Simulation summary

Formula, Space group, System, Functional, Computed largest spacing between adjacent energy levels near the Fermi level [eV], Computed highest occupied to lowest unoccupied eigenvalue gap [eV]
monoclinic MgCdZnO3, "P2/m, No. 10", "neutral Zn-site vacancy (site 1 of 2), calculated in a cell of 24 atoms", r2SCAN+D3(BJ), 1.589, 0.000